two-step thermal ALD of Ru on Ru(10-15) with a (DMPD)(EtCp)Ru half-cycle followed by the O3 half-cycle, doses: 10 Pa for 2 s then 100 Pa for 10 s, with 5 s purges, dmpd: 2,4-dimethylpentadienyl by a mean-field microkinetic model on optB88-vdW//rev-vdW-DF2 (worse than guessing on published processes) (remark: this model missed its lab check; every site acts as a step edge in the model; the precursor already loosens a ligand as it lands; the model has no sink for the precursor's carbon, so any that stays limits growth; no sign that the precursor is stable; saturation is unsure, as dense layers rebuild the surface) => highest temperature of the ALD window (scanned from 50 to 400 °C) 400 °C
thermal ALD of Cu on Cu(111) from [Cu(Me-amd)]2, then CH3CH2I, then H2, doses: 10 Pa for 2 s then 100 Pa for 10 s then 100 Pa for 10 s, with 5 s purges, Me-amd: N,N'-dimethylacetamidinate by a mean-field microkinetic model on rev-vdW-DF2 (worse than guessing on published processes) (remark: this model missed its lab check; the precursor already loosens a ligand as it lands; the model has no sink for the precursor's carbon, so any that stays limits growth; no sign that the precursor is stable; rests on which adsorbates are assumed to crowd each other) => highest temperature of the ALD window (scanned from 50 to 400 °C) 125 °C
thermal Ir ALD on Ir(211) with [Ir(hfac)(CO)2] as precursor and NH3 as co-reactant, doses: 10 Pa for 2 s then 100 Pa for 10 s, with 5 s purges, hfac: hexafluoroacetylacetonate by a mean-field microkinetic model on r²SCAN+rVV10//rev-vdW-DF2 (worse than guessing on published processes) (remark: this model missed its lab check; every site acts as a step edge in the model; the precursor already loosens a ligand as it lands; the model has no sink for the precursor's carbon, so any that stays limits growth; no sign that the precursor is stable) => highest temperature of the ALD window (scanned from 50 to 400 °C) 400 °C
thermal ALD of CoSi2 on Co/Si-terminated CoSi2(110) from Co(tmeda)Cl2, then Si2H6, doses: 10 Pa for 2 s then 100 Pa for 10 s, with 5 s purges, tmeda: tetramethylethylenediamine by a mean-field microkinetic model on optB88-vdW//rev-vdW-DF2 (worse than guessing on published processes) (remark: this model missed its lab check; growth from the precursor alone may be false; the model has no sink for the precursor's carbon, so any that stays limits growth; no sign that the precursor is stable; some by-products' volatility is assumed; saturation is unsure, as dense layers rebuild the surface; a dose's limit may be the assumed depth at some temperatures) => highest temperature of the ALD window (scanned from 50 to 400 °C) 325 °C
thermal ALD of Ni on Ni(111) using NiCp(NO) followed by O2 and then NH3, doses: 10 Pa for 2 s then 100 Pa for 10 s then 100 Pa for 10 s, with 5 s purges by a mean-field microkinetic model on RPBE//rev-vdW-DF2 (worse than guessing on published processes) (remark: this model missed its lab check; the model has no sink for the precursor's carbon, so any that stays limits growth; no sign that the precursor is stable; saturation is unsure, as dense layers rebuild the surface) => highest temperature of the ALD window (scanned from 50 to 400 °C) 400 °C
thermal ALD growth of NiSi on Ni,Si-terminated NiSi (010) (b < a < c) with NiCl2 as the first reactant and Si3H8 as the second, doses: 10 Pa for 2 s then 100 Pa for 10 s, with 5 s purges by a mean-field microkinetic model on optB88-vdW//rev-vdW-DF2 (worse than guessing on published processes) (remark: this model missed its lab check; growth may be false or begin too cold, as the functionals may put it too far downhill; growth from the precursor alone may be false; some by-products' volatility is assumed; saturation is unsure, as dense layers rebuild the surface; a dose's limit may be the assumed depth at some temperatures; near this end, the deposit may be partly another silicide or the metal) => highest temperature of the ALD window (scanned from 50 to 400 °C) 75 °C